DFT results

gaseous SnCl2I⁻ (singlet, anion of: dichloroiodotin) was studied in ωB97X-D3(BJ), where its Sn-Cl distance (center to ligand) equals 2.447 Å, its Sn-I distance equals 2.797 Å, its Cl-Sn-Cl angle equals 96 degrees and its Cl-Sn-I angle equals 97 degrees.
gaseous SnCl2Br2 (name: dibromodichlorotin) was studied in ωB97X-D3(BJ), where its Sn-Cl distance (center to ligand) equals 2.281 Å, its Sn-Br distance (center to ligand) equals 2.416 Å, its Br-Sn-Br angle equals 111 degrees, its smallest Br-Sn-Cl angle equals 109 degrees, its largest Br-Sn-Cl angle equals 110 degrees and its Cl-Sn-Cl angle equals 108 degrees.
Within ωB97X-D3(BJ), gaseous SnCl(NH2)2⁺ (singlet, cation of: diamidochlorotin) is found to have a Sn-Cl distance of 2.230 Å, a Sn-N distance (center to ligand) of 1.917 Å, a Cl-Sn-N angle of 118 degrees and a N-Sn-N angle of 124 degrees.
gaseous SnCl2(NMe2)2⁺ (doublet, cation of: dichlorobis(dimethylamido)tin) was studied in ωB97X-D3(BJ), where its Sn-Cl distance (center to ligand) equals 2.267 Å, its shortest Sn-N distance (center to ligand) equals 1.955 Å, its longest Sn-N distance (center to ligand) equals 2.158 Å, its Cl-Sn-Cl angle equals 115 degrees, its smallest Cl-Sn-N angle equals 98 degrees and its largest Cl-Sn-N angle equals 118 degrees.